{"formula": "tellurium adatom on a single layer of GaTe in vacuum, with no substrate", "xc": "rev-vdW-DF2", "remark": "such values missed their lab check", "(0/+) charge transition level above the VBM [eV]": -0.14, "(0/+) charge transition level below the CBM [eV]": 1.59, "charge-state transition energy E(+1/0) on the absolute vacuum scale [eV]": -5.64, "(−/0) charge transition level above the VBM [eV]": 1.77, "(−/0) charge transition level below the CBM [eV]": -0.32, "charge-state transition energy E(0/-1) on the absolute vacuum scale [eV]": -3.73}
{"formula": "α-cristobalite SiO2(101) with 2.4 OSiMe3 and 2.4 OH per nm²", "case": "etch step (*O)Si(CH3)3 + HF(g) + H2O(g) → *OH + H2O(g) + SiF(CH3)3(g) (HF breaking the last Si-O back bond, with H2O as the proton's relay), 1.63 nm² cell", "xc": "r2SCAN+rVV10", "interatomic Si-F distance in the activated complex (bond made by the reaction) [Å]": 1.84, "O-H distance at the transition state (a bond that the reaction forms, shorter of two) [Å]": 1.07, "O-H distance at the transition state (a bond that the reaction forms, longer of two) [Å]": 1.69, "fluorine-hydrogen distance in the transition-state geometry, for the bond that breaks [Å]": 1.33, "oxygen-hydrogen distance in the transition-state geometry, for the bond that breaks [Å]": 1.01, "silicon-oxygen distance in the transition-state geometry, for the bond that breaks [Å]": 1.89}
{"formula": "gas-phase reaction BiI → Bi + I", "xc": "CCSD(T)//PBE0-D3(BJ)", "remark": "not checked against measurements; spin-orbit coupling is treated only roughly", "bond dissociation enthalpy at 298 K [kJ/mol]": 189.0}
{"formula": "the gas-phase reaction MoF3Cl2 → MoF3Cl + Cl", "xc": "PBE0-D3(BJ)", "interatomic distance from molybdenum to the chlorine atom of the leaving ligand in the reactant [Å]": 2.281, "Wiberg-Mayer bond order to the leaving group (total)": 0.91, "relaxed force constant (1/compliance constant) of the scissile bond [N/m]": 243, "QTAIM charge of the leaving ligand in the reactant [e]": -0.49, "electronic bond dissociation energy without fragment relaxation [kJ/mol]": 320}
{"formula": "loss of one H atom from adsorbed CH3CHCH2 to the Mo(111) surface, leaving CH2CHCH2* and H*", "xc": "harmonic transition-state theory on r2SCAN+rVV10//rev-vdW-DF2", "remark": "the same calculation in rev-vdW-DF2 missed its lab check on barriers", "log10 k_fwd (s⁻¹) at 200 °C": 11.0, "log10 k_fwd (s⁻¹) at 300 °C": 11.3, "log10 k_fwd (s⁻¹) at 400 °C": 11.6, "base-10 logarithm of the per-site reverse rate constant in s⁻¹ at 300 °C and unit coverages": 7.1, "log10 γ at 300 °C, γ = reaction probability per gas-surface collision": 0.0}
{"formula": "fluorinated α-Al2O3(0001) with 15.3 F/nm²", "case": "ligand transfer F* + BCl3 → Cl* + BFCl2, which hands Cl to a top Al atom (originally bonded to 3 O and 3 F), simulation cell with a 1.37 nm² cross-section parallel to the surface", "xc": "ωB97M-V//r2SCAN+rVV10", "remark": "not checked against measurements; a surface atom is also pulled from its site; the product has a lower form", "overall reaction energy, separated reactants to separated products [eV]": 2.13, "product desorption energy [eV]": 0.47}
{"formula": "wurtzite Al0.67Sc0.33N:Mg (12.5% of cation sites) with compensating N vacancies (4.17% of N sites)", "case": "fully relaxed Al26Sc16Mg6N46 supercell, one special quasi-random structure", "xc": "r2SCAN+rVV10", "average AIM (Bader) charge of Al [e]": 2.49, "average AIM (Bader) charge of Sc [e]": 1.87, "average AIM (Bader) charge of Mg [e]": 1.68, "average AIM (Bader) charge of N [e]": -2.28}
{"formula": "addition channel of the gas-phase MoO2Cl2 + SiH4 reaction leading to Mo(SiH3O)(OH)Cl2", "xc": "transition-state theory with Eckart tunneling on ωB97M-V//ωB97X-D3(BJ)", "remark": "not checked against measurements; needs a change of spin, so may be far slower; may be far slower at low pressure; a path in another spin may be far faster", "common logarithm of the limiting high-pressure reaction probability per collision via the singlet route at 100 °C": -28.9, "common logarithm of the limiting high-pressure reaction probability per collision via the singlet route at 200 °C": -23.8, "common logarithm of the limiting high-pressure reaction probability per collision via the singlet route at 300 °C": -20.4, "common logarithm of the limiting high-pressure reaction probability per collision via the singlet route at 400 °C": -18.0}
{"formula": "Si2N2O", "sg": "Cmc21", "case": "Zn on Si's site, charge -1, spin 1/2, about C1 symmetry, nucleus: Zn with 1 O at 1.85 Å and 3 N at 1.91 to 2.03 Å, part of the defect, 2.03 Å from the atom with the most spin", "xc": "HSE06", "quadrupole coupling constant of ⁶⁷Zn [MHz]": 30.5, "asymmetry of the EFG tensor": 0.70, "N↑ − N↓ in the atom's Voronoi cell [electrons]": 0.018, "s-projected spin magnetization within the atom's PAW sphere [electrons]": -0.004, "p-orbital spin population in the atom's PAW sphere [electrons]": -0.004, "d-projected spin magnetization within the atom's PAW sphere [electrons]": 0.026}
{"formula": "Y3Rh2Si3", "sg": "Cmcm", "case": "r2SCAN structure, axes a < b < c", "xc": "LAK", "ballistic-limit conductance per cross-sectional area, current crossing the (111) plane [×10¹⁵ S/m²]": 0.315}
{"formula": "amorphous InGaZnO4 (cooled at 270 K/ps)", "case": "O atom (bonded to 2 In and 1 Ga at 1.84 to 2.20 Å), defect-free, quenched sample 2", "xc": "LAK on r2SCAN geometries", "remark": "such values missed their lab check; a learned potential made the glass", "¹⁷O quadrupole coupling constant (C_Q) [MHz]": 4.89}
{"formula": "F segregated at the Σ5 (210)[001] symmetric tilt grain boundary in fcc Ir", "case": "Ir substitutional site, 0.8 Å off the boundary plane, 1 solute/0.83 nm²", "xc": "r2SCAN", "remark": "this method missed its lab check", "segregation energy ΔE_seg from a bulk Ir substitutional site (negative if bound) [eV]": -1.41}
{"formula": "OH/H-terminated Si(100)-(2×1) (one of each per dimer, all OH on the same side of the dimer row)", "case": "reaction Si-H* + SiMe3(NMe2) → Si-SiMe3* + HNMe2 (SiMe3(NMe2) = (dimethylamino)trimethylsilane), cell footprint 1.18 nm²", "xc": "r2SCAN+rVV10", "remark": "this method missed its lab check on barriers", "ΔE‡ (from the adsorbed state) [eV]": 1.50, "saddle-point energy relative to the isolated reactants [eV]": 0.68}
{"formula": "isolated neutral Ar–Ca atom pair", "case": "lowest-energy electronic solution found, interaction potential in units of the bare nucleus–nucleus Coulomb energy", "xc": "scalar-relativistic r2SCAN", "remark": "not checked against measurements", "screening function Φ(R = 0.5 Å)": 0.0805, "screening function Φ(R = 0.6 Å)": 0.0591, "screening function Φ(R = 0.7 Å)": 0.0450, "screening function Φ(R = 0.8 Å)": 0.0331, "screening function Φ(R = 0.9 Å)": 0.0239, "screening function Φ(R = 1 Å)": 0.0178}
{"formula": "pristine Ru(0001)", "case": "reaction CoCp(CO)2 → C7H4CoO2* + H* (by C-H scission; CoCp(CO)2 = dicarbonyl(cyclopentadienyl)cobalt) at a full inhibitor layer of bis(dimethylamino)dimethylsilane (bound by SiMe2(NMe2)2 → SiC6H17N2* + ½ H2; 1.9 per nm²), supercell area 1.57 nm², p_gas = 10 Pa", "xc": "transition-state theory on r2SCAN+rVV10", "remark": "not checked against measurements; an unconfirmed saddle; the inhibitors move aside, over an unknown barrier; with estimated vibrations", "log10 of the pre-exponential factor for the reaction from the adsorbed state in s⁻¹ at 250 °C": 11.6, "lg(k/s⁻¹) for the reaction starting from the adsorbed state, 250 °C": 1.8}
{"formula": "the aqueous equilibrium [Pt(NH3)(H2O)3]²⁺ ⇌ [Pt(NH3)(OH)(H2O)2]⁺ + H⁺", "xc": "PBE0-D3(BJ)/SMD//B3LYP-D4 with no outer waters and a literature proton hydration energy", "remark": "the same calculation in ωB97M-V/SMD missed its lab check; the method's mean absolute error on like measurements is 4.1 log units", "pK_a at 25 °C": 0.2}